1. aqueous conversion of [La(C3H2O4)(H2O)8]⁺ (capped square antiprismatic, singlet, ligand bound by 1 carboxyl O) to [La(C3H2O4)(H2O)7]⁺ (square antiprismatic, singlet, ligand bound by 1 carboxyl O), balanced by liquid water; ligand, in any protonation state: malonate: r2SCAN-D4/SMD//B3LYP-D4 with no outer waters (remark: not checked against measurements) ΔG° at 25 °C -2.7 kJ mol⁻¹
2. the aqueous conversion of [Mn(OH)3(H2O)3] (octahedral, quintet) to [Mn(OH)3(H2O)] (square planar, quintet), balanced by liquid water: r2SCAN-D4/SMD//B3LYP-D4 with no outer waters (remark: not checked against measurements) ΔG° at 25 °C 13.9 kJ mol⁻¹
3. aqueous conversion of [In(NO3)(OH)(H2O)4]⁺ (octahedral, singlet, ligand bound by 1 O) to [In(NO3)(OH)(H2O)3]⁺ (octahedral, singlet, ligand bound by 2 O), balanced by liquid water; ligand, in any protonation state: nitrate: ωB97M-V/SMD//B3LYP-D4 with no outer waters (remark: not checked against measurements) ΔG° at 25 °C 6.2 kJ mol⁻¹
4. aqueous conversion of [RuO2F2(H2O)] (trigonal bipyramidal, triplet) to [RuOF2(OH)2] (trigonal bipyramidal, singlet), balanced with H2O(l): r2SCAN-D4/SMD//B3LYP-D4 with no outer waters (remark: not checked against measurements) ΔG° at 25 °C 12.5 kJ mol⁻¹
5. aqueous conversion of [Au(C2H3N3)(OH)] (linear, singlet, ligand bound by 1 ring N, protonated at ring N) to [Au(C2H2N3)(H2O)] (linear, singlet, ligand bound by 1 ring N), balanced by liquid water; ligand, in any protonation state: 1,2,4-triazole: r2SCAN-D4/SMD//B3LYP-D4 with no outer waters (remark: not checked against measurements) ΔG° at 25 °C 12.2 kJ mol⁻¹
6. aqueous conversion of [In(C6H5O)(H2O)5]²⁺ (octahedral, singlet, ligand bound by 1 phenolic O) to [In(C6H5O)(H2O)6]²⁺ (pentagonal bipyramidal, singlet, ligand bound by 1 phenolic O), balanced by liquid water; ligand, in any protonation state: phenolate: PBE0-D3(BJ)/SMD//B3LYP-D4 with no outer waters (remark: not checked against measurements) ΔG° at 25 °C 23.5 kJ mol⁻¹
7. the aqueous conversion of [Ni(C7H5O2)(H2O)5]⁺ (octahedral, triplet, ligand bound by 1 carboxyl O) to [Ni(C7H5O2)(H2O)4]⁺ (octahedral, triplet, ligand bound by 2 carboxyl O), balanced by liquid water; ligand, in any protonation state: benzoate: LC-ωPBE-D3(BJ)/SMD//B3LYP-D4 with no outer waters (remark: not checked against measurements) ΔG° at 25 °C 4.4 kJ mol⁻¹
8. aqueous conversion of [Cd(H3SiO4)(H2O)5]⁺ (octahedral, singlet, ligand bound by 1 O, protonated at O ×3) to [Cd(H3SiO4)(H2O)6]⁺ (pentagonal bipyramidal, singlet, ligand bound by 1 O, protonated at O ×3), balanced by liquid water; ligand, in any protonation state: silicate: LC-ωPBE-D3(BJ)/SMD//B3LYP-D4 with no outer waters (remark: not checked against measurements) ΔG° at 25 °C 21.7 kJ mol⁻¹
9. aqueous conversion of [Mn(NH2OH)(OH)(H2O)4]⁺ (octahedral, sextet, ligand bound by 1 amine N, protonated at O on N) to [Mn(NH2O)(H2O)4]⁺ (trigonal bipyramidal, sextet, ligand bound by 1 O on N), balanced by liquid water; ligand, in any protonation state: hydroxylamine: r2SCAN-D4/SMD//B3LYP-D4 with no outer waters (remark: not checked against measurements) ΔG° at 25 °C 23.1 kJ mol⁻¹
10. the aqueous conversion of [TiF(H2O)5]³⁺ (octahedral, singlet) to [TiF(H2O)6]³⁺ (pentagonal bipyramidal, singlet), balanced by liquid water: PBE0-D3(BJ)/SMD//B3LYP-D4 with no outer waters (remark: not checked against measurements) ΔG° at 25 °C 12.2 kJ mol⁻¹
11. aqueous conversion of [Y(C3H2O4)(H2O)5]⁺ (capped trigonal prismatic, singlet, ligand bound by 2 carboxyl O) to [Y(C3H2O4)(H2O)7]⁺ (square antiprismatic, singlet, ligand bound by 1 carboxyl O), balanced by liquid water; ligand, in any protonation state: malonate: ωB97M-V/SMD//B3LYP-D4 with 12 explicit outer waters and a learned potential's vibrations (remark: not checked against measurements; unsure by about 10 kJ/mol) ΔG° at 25 °C 20.0 kJ mol⁻¹
12. the aqueous conversion of [Sn(OH)2(H2O)] (trigonal pyramidal, singlet) to [Sn(OH)2(H2O)2] (seesaw, singlet), balanced by liquid water: ωB97M-V/SMD//B3LYP-D4 with 12 explicit outer waters and a learned potential's vibrations (remark: not checked against measurements; unsure by about 10 kJ/mol) ΔG° at 25 °C 5.0 kJ mol⁻¹
13. the aqueous conversion of [Fe(NH3)(H2O)5]²⁺ (octahedral, quintet) to [Fe(NH3)(H2O)4]²⁺ (trigonal bipyramidal, quintet), balanced by liquid water: LC-ωPBE-D3(BJ)/SMD//B3LYP-D4 with no outer waters (remark: not checked against measurements) ΔG° at 25 °C 7.8 kJ mol⁻¹
14. aqueous conversion of [In(H3SiO4)2(H2O)4]⁺ (octahedral, singlet, ligand bound by 2 O, protonated at O ×6) to [In(H3SiO4)2(H2O)5]⁺ (pentagonal bipyramidal, singlet, ligand bound by 2 O, protonated at O ×6), balanced by liquid water; ligand, in any protonation state: silicate: LC-ωPBE-D3(BJ)/SMD//B3LYP-D4 with no outer waters (remark: not checked against measurements) ΔG° at 25 °C 29.6 kJ mol⁻¹
15. aqueous conversion of [Ta(C2H3O2)(OH)4(H2O)] (octahedral, singlet, ligand bound by 1 carboxyl O) to [TaO(C2H3O2)(OH)2(H2O)] (octahedral, singlet, ligand bound by 2 carboxyl O), balanced by liquid water; ligand, in any protonation state: acetate: ωB97M-V/SMD//B3LYP-D4 with no outer waters (remark: not checked against measurements) ΔG° at 25 °C 14.1 kJ mol⁻¹
16. aqueous conversion of [Pb(NH2OH)2(H2O)3]²⁺ (roughly square pyramidal, singlet, ligand bound by 1 O on N and 1 amine N, protonated at O on N and amine N) to [Pb(NH2OH)2(H2O)2]²⁺ (seesaw, singlet, ligand bound by 1 O on N and 1 amine N, protonated at O on N and amine N), balanced by liquid water; ligand, in any protonation state: hydroxylamine: PBE0-D3(BJ)/SMD//B3LYP-D4 with no outer waters (remark: not checked against measurements) ΔG° at 25 °C -3.0 kJ mol⁻¹
17. aqueous conversion of [WO2F2(OH)(H2O)]⁻ (distorted octahedral, singlet) to [WO2F2(OH)]⁻ (trigonal bipyramidal, singlet), balanced with H2O(l): LC-ωPBE-D3(BJ)/SMD//B3LYP-D4 with no outer waters (remark: not checked against measurements) ΔG° at 25 °C 1.1 kJ mol⁻¹
18. aqueous conversion of [MoF(OH)4(H2O)]⁻ (distorted octahedral, triplet) to [MoF(OH)4]⁻ (trigonal bipyramidal, triplet), balanced with H2O(l): ωB97M-V/SMD//B3LYP-D4 with no outer waters (remark: not checked against measurements) ΔG° at 25 °C -11.8 kJ mol⁻¹
19. aqueous conversion of [Ga(C6H4O2)2(H2O)]⁻ (trigonal bipyramidal, singlet, ligand bound by 4 phenolic O) to [Ga(C6H4O2)2(H2O)2]⁻ (octahedral, singlet, ligand bound by 4 phenolic O), balanced by liquid water; ligand, in any protonation state: catecholate: ωB97M-V/SMD//B3LYP-D4 with no outer waters (remark: not checked against measurements) ΔG° at 25 °C 4.6 kJ mol⁻¹
20. aqueous conversion of [TiO(HPO4)(H2O)4] (octahedral, singlet, ligand bound by 1 phosphoryl O, protonated at phosphoryl O) to [Ti(H2PO4)(OH)3(H2O)2] (octahedral, singlet, ligand bound by 1 phosphoryl O, protonated at phosphoryl O ×2), balanced by liquid water; ligand, in any protonation state: phosphate: ωB97M-V/SMD//B3LYP-D4 with 12 explicit outer waters and a learned potential's vibrations (remark: not checked against measurements; unsure by about 10 kJ/mol) ΔG° at 25 °C 15.0 kJ mol⁻¹
21. the aqueous conversion of [Cu(C3H6NO2)(H2O)] (T-shaped, singlet, ligand bound by 1 amine N and 1 carboxyl O) to [Cu(C3H6NO2)(H2O)3] (tetrahedral, singlet, ligand bound by 1 amine N), balanced by liquid water; ligand, in any protonation state: β-alaninate: ωB97M-V/SMD//B3LYP-D4 with no outer waters (remark: not checked against measurements) ΔG° at 25 °C 19.5 kJ mol⁻¹
22. the aqueous conversion of [NbO2(OH)3]²⁻ (distorted trigonal bipyramidal, singlet) to [NbO(OH)5]²⁻ (octahedral, singlet), balanced by liquid water: LC-ωPBE-D3(BJ)/SMD//B3LYP-D4 with no outer waters (remark: not checked against measurements) ΔG° at 25 °C 9.0 kJ mol⁻¹
23. aqueous conversion of [Sr(C5H7O2)(H2O)6]⁺ (dodecahedral, singlet, ligand bound by 2 carbonyl O) to [Sr(C5H7O2)(H2O)7]⁺ (tricapped trigonal prismatic, singlet, ligand bound by 2 carbonyl O), balanced by liquid water; ligand, in any protonation state: acetylacetonate: r2SCAN-D4/SMD//B3LYP-D4 with no outer waters (remark: not checked against measurements) ΔG° at 25 °C 7.9 kJ mol⁻¹
24. aqueous conversion of [Ta(CH4N2O)(OH)5] (octahedral, singlet, ligand bound by 1 carbonyl O) to [TaO(CH4N2O)(OH)3] (trigonal bipyramidal, singlet, ligand bound by 1 carbonyl O), balanced by liquid water; ligand, in any protonation state: urea: PBE0-D3(BJ)/SMD//B3LYP-D4 with no outer waters (remark: not checked against measurements) ΔG° at 25 °C 3.2 kJ mol⁻¹
25. aqueous conversion of [Y(NH3)(H2O)7]³⁺ (square antiprismatic, singlet) to [Y(NH3)(H2O)8]³⁺ (tricapped trigonal prismatic, singlet), balanced with H2O(l): r2SCAN-D4/SMD//B3LYP-D4 with no outer waters (remark: not checked against measurements) ΔG° at 25 °C 15.1 kJ mol⁻¹
26. the aqueous conversion of [Ga(C2O4)(OH)(H2O)3] (octahedral, singlet, ligand bound by 2 carboxyl O) to [Ga(C2O4)(OH)(H2O)2] (trigonal bipyramidal, singlet, ligand bound by 2 carboxyl O), balanced by liquid water; ligand, in any protonation state: oxalate: ωB97M-V/SMD//B3LYP-D4 with no outer waters (remark: not checked against measurements) ΔG° at 25 °C 11.8 kJ mol⁻¹
27. aqueous-phase transformation of octahedral [GaF2(OH)(H2O)3] into trigonal bipyramidal [GaF2(OH)(H2O)2] (both singlets), balanced with H2O(l): ωB97M-V/SMD//B3LYP-D4 with no outer waters (remark: not checked against measurements) ΔG° at 25 °C -8.5 kJ mol⁻¹
28. aqueous conversion of [Cu(NH3)2(H2O)4]²⁺ (octahedral, doublet) to [Cu(NH3)2(H2O)3]²⁺ (square pyramidal, doublet), balanced with H2O(l): ωB97M-V/SMD//B3LYP-D4 with no outer waters (remark: not checked against measurements) ΔG° at 25 °C 6.0 kJ mol⁻¹
29. aqueous conversion of [In(H2PO2)(H2O)5]²⁺ (octahedral, singlet, ligand bound by 1 O) to [In(H2PO2)(H2O)6]²⁺ (pentagonal bipyramidal, singlet, ligand bound by 1 O), balanced by liquid water; ligand, in any protonation state: hypophosphite: ωB97M-V/SMD//B3LYP-D4 with no outer waters (remark: not checked against measurements) ΔG° at 25 °C 21.0 kJ mol⁻¹
30. aqueous conversion of C6H6O7²⁻ (singlet, closed by a hydrogen bond from an acidic OH to another of its oxygens, protonated at alcohol O and carboxyl O) to C6H6O7²⁻ (singlet, protonated at alcohol O and carboxyl O), ligand, in any protonation state: citrate: LC-ωPBE-D3(BJ)/SMD//B3LYP-D4 with no outer waters (remark: not checked against measurements) ΔG° at 25 °C 26.5 kJ mol⁻¹
31. conversion of singlet octahedral [GaCl2(H2O)4]⁺ to singlet trigonal bipyramidal [GaCl2(H2O)3]⁺ in aqueous solution, balanced with H2O(l): LC-ωPBE-D3(BJ)/SMD//B3LYP-D4 with no outer waters (remark: not checked against measurements) ΔG° at 25 °C 8.0 kJ mol⁻¹
32. conversion of singlet octahedral [InCl2(H2O)4]⁺ to singlet trigonal bipyramidal [InCl2(H2O)3]⁺ in aqueous solution, balanced with H2O(l): r2SCAN-D4/SMD//B3LYP-D4 with no outer waters (remark: not checked against measurements) ΔG° at 25 °C 25.8 kJ mol⁻¹